Within DFT-r2SCAN, Ca5In2Si2 [Cmce] is found to have a reflectivity for light of wavelength 450 nm of 55 %, a reflectivity for light of wavelength 550 nm of 42 %, a reflectivity for light of wavelength 633 nm of 45 % and a reflectivity for light of wavelength 650 nm of 45 %.
Within r2SCAN+rVV10, ZrRb2SeS2 [Cmcm] is found to have a magnitude of e²qQ/h at the S site of 0.455 MHz and a highest nuclear quadrupole resonance frequency of sulfur of 0.229 MHz.
UCs3F8 [P6_3mc] was studied in r2SCAN+U, where its formation energy per atom equals -3.46 eV atom⁻¹.
HfSe [P-6m2] was studied in DFT-r2SCAN, where its bulk modulus equals 136 GPa.